V<sub>3</sub>Rh<sub>2</sub>Pt (space group Imma); DFT (r2SCAN); DOS at the Fermi level (SOC included): 0.78 per eV per atom; atomization energy per atom with SOC: 5.42 eV/atom
Ti6VSn (space group Amm2); DFT (r2SCAN); DOS at the Fermi level (SOC included): 0.90 per eV per atom
IrZn<sub>2</sub>Ga (space group P6<sub>3</sub>/mmc); DFT (r2SCAN); DOS at the Fermi level (SOC included): 0.45 per eV per atom
BaAu<sub>2</sub>In<sub>3</sub> (space group C2/m); DFT (r2SCAN); DOS at the Fermi level (SOC included): 0.38 per eV per atom
Ti2RhAu (space group P4/mmm); DFT (r2SCAN); DOS at the Fermi level (SOC included): 0.69 per eV per atom
Fe<sub>2</sub>RhIr<sub>9</sub> (space group P4/mmm); DFT (r2SCAN); DOS at the Fermi level (SOC included): 0.88 per eV per atom; atomization energy per atom with SOC: 6.06 eV/atom
Sc<sub>5</sub>HfAs<sub>6</sub> (space group C2/m); DFT (r2SCAN); DOS at the Fermi level (SOC included): 0.19 per eV per atom
Pd<sub>8</sub>BiTe<sub>2</sub> (space group C2/m); DFT (r2SCAN); DOS at the Fermi level (SOC included): 0.42 per eV per atom
GaSbTe<sub>2</sub> (space group R-3m); r2SCAN+rVV10; DOS at the Fermi level (SOC included): 0.04 per eV per atom
LaPdPtGa (space group P-6m2); DFT (r2SCAN); DOS at the Fermi level (SOC included): 0.47 per eV per atom
TaPt<sub>3</sub>Cu (space group C2/c); DFT (r2SCAN); DOS at the Fermi level (SOC included): 0.47 per eV per atom; atomization energy per atom with SOC: 5.91 eV/atom
FePdPt (space group C2/c); DFT (r2SCAN); DOS at the Fermi level (SOC included): 0.50 per eV per atom
Ca<sub>3</sub>PtAu<sub>3</sub> (space group C2/m); DFT (r2SCAN); DOS at the Fermi level (SOC included): 0.34 per eV per atom
K<sub>2</sub>AgPa<sub>2</sub>Se<sub>6</sub> (space group C2/c); r2SCAN+rVV10; DOS at the Fermi level (SOC included): 0.67 per eV per atom
Ag2TeSe3 (space group Immm); DFT (r2SCAN); DOS at the Fermi level (SOC included): 0.26 per eV per atom
Ba<sub>3</sub>SbO (space group Pm-3m); r2SCAN+rVV10; DOS at the Fermi level (SOC included): 0.51 per eV per atom
HfPtZn2 (space group Cmcm); DFT (r2SCAN); DOS at the Fermi level (SOC included): 0.50 per eV per atom; atomization energy per atom with SOC: 4.11 eV/atom
BaPt<sub>3</sub> (space group R-3m); DFT (r2SCAN); DOS at the Fermi level (SOC included): 0.51 per eV per atom
Y<sub>6</sub>Ge<sub>2</sub>SbS<sub>3</sub> (space group C2/m); DFT (r2SCAN); DOS at the Fermi level (SOC included): 0.18 per eV per atom
Ba<sub>4</sub>Po<sub>3</sub>O<sub>10</sub> (space group I4/mmm); DFT (r2SCAN); DOS at the Fermi level (SOC included): 0.001 per eV per atom
tulameenite (FePt<sub>2</sub>Cu); DFT (r2SCAN); DOS at the Fermi level (SOC included): 0.30 per eV per atom; atomization energy per atom with SOC: 4.99 eV/atom
Mg<sub>5</sub>IrPt<sub>4</sub> (space group P4/mmm); DFT (r2SCAN); DOS at the Fermi level (SOC included): 0.31 per eV per atom; atomization energy per atom with SOC: 4.30 eV/atom
Ta<sub>4</sub>W<sub>3</sub>Fe (space group Pmmm); DFT (r2SCAN); DOS at the Fermi level (SOC included): 0.49 per eV per atom; atomization energy per atom with SOC: 7.24 eV/atom
La2Au4Al3Sn (space group P-4m2); DFT (r2SCAN); DOS at the Fermi level (SOC included): 0.45 per eV per atom